Computed values

gaseous CdBr, name: cadmium monobromide; B2GP-PLYP-D3(BJ)//ωB97X-D3(BJ) (remark: not checked against measurements); vertical ionisation energy (VIE) 8.51 eV; adiabatic ionisation energy 8.45 eV; VEA 2.10 eV; AEA 2.39 eV; anion vertical detachment energy 2.70 eV